CuPS (space group Pnma) was studied in r2SCAN+rVV10, where its phonon mean-free-path at a normalised accumulated thermal conductivity of 0.5 at 300 K (Peierls–Boltzmann equation, r²SCAN) equals 144.3 nm and its r2SCAN BTE 4ph share of heat-carrying phonon scattering at T = 300 K equals 9.1 %.
K2NiF4-type ZrBa₂O₄ (wavelength: 193, thickness: 2000, diameter: 50, bias: 3, gap: HSE06, bands: semilocal, electron mobility: 16) was studied in HSE06, with r2SCAN's spin-orbit correction (remark: with an input set by hand), where its calculated photodiode band gap equals 4.60 eV.
Ag2ZrF7 (space group C2/c) was studied in r2SCAN+rVV10 (remark: the magnetic order is undecided), where its maximum on-site magnetic moment equals 0.32 μB, its saturation magnetic polarisation J_s equals 0.10 T and its energy by which FM order is favored over the best competing order equals 0.0 meV per magnetic atom.
Within DFT (r2SCAN), chalcopyrite lithium gallium telluride (space group I4̄2d) (temperature: 600, carriers: electrons, doping: 19) is found to have a longitudinal elastic constant c_l (input to AMSET) of 49 GPa.
the (001) bismuth oxyselenide surface (space group I4/mmm) was studied in DFT (r2SCAN) (remark: perhaps lowered by a distortion), where its surface energy per unit area equals 0.43 J m⁻².
the (001) potassium tungstate surface (space group C2/m) was studied in DFT (r2SCAN), where its surface energy per unit area equals 0.26 J m⁻².
Within perturbation theory (r2SCAN), MgCu₂SiTe₄ (space group I4̄2m) is found to have an AMSET input high-frequency relative permittivity of 9.2.
Within OFR2, D03 Fe3Ga (space group Fm-3m) is found to have a crystal density of 8.52 g/cm³ and a density of states at the Fermi level of 0.91 per eV per atom.
Within the Boltzmann equation for a metal (r2SCAN, scaled by Ziman's formula, with PBEsol's spin-orbit correction), lanthanum iridium germanide (La₄Ir₃Ge) (space group Pmm2) is found to have a phonon-limited resistivity at 77 K from the Ziman formula (r2SCAN, including any spin-orbit correction) of 15.95 μΩ cm.
strontium iridium oxide (SrIrO₄) (space group C2/c) was studied in r2SCAN, with HSE06's ε∞, where its highest optical phonon frequency for q → 0 including the nonanalytic term equals 779 cm⁻¹ and its static birefringence equals 1.07.
sulvanite-type copper tantalum selenide (space group P4̄3m) was studied in an optimally tuned hybrid (PBE-based), where its SR exact-exchange weight from optimal tuning equals 28.1 % and its spread of the Wannier function used for tuning equals 2.49 Å².
Y2MnFeO6 (space group P21/c) was studied in r2SCAN+U (remark: without scattering by spins), where its a-axis lattice thermal conductivity κ_lat at 300 K (r2SCAN+U, phonon BTE) equals 4.30 W/m-K, its lattice thermal conductivity along the b axis at 300 K (BTE, r2SCAN+U) equals 3.56 W/m-K, its r²SCAN+U Boltzmann transport lattice thermal conductivity κ_lat along [001] at 300 K equals 5.18 W/m-K, its largest eigenvalue of κ_lat (r2SCAN+U, phonon BTE, T = 300 K) equals 5.29 W/m-K and its κ_l,avg (300 K, isotopically pure, BTE, r²SCAN+U) equals 4.35 W/m-K.
The (001) surface of Mg3Si4O10(O2) (space group Cc) was studied in r2SCAN+rVV10, where its surface energy per unit area equals 0.12 J m⁻².
AgBaTeF (space group P4/nmm) was studied in r2SCAN+rVV10, where its atomic volume equals 24.5 Å³ per atom.
Within DFT (r2SCAN), BaRhBi₂ intermetallic (space group Cmcm) is found to have an enthalpy of formation of -0.66 eV per atom.
Within DFT (r2SCAN), platinum boride (Pt₅B₂) (space group C2/m) is found to have a second-highest principal plasma energy divided by the highest of 0.94, a fraction of incident solar radiation absorbed by a flat surface of 34 %, a luminous transmittance in daylight (10 nm film) of 30 %, a plasmonic FOM (−Re ε/Im ε) at 633 nm of 0.50, a reflectance R at λ = 633 nm of 61 % and a 633 nm reflectivity contrast between light polarizations of 14 points.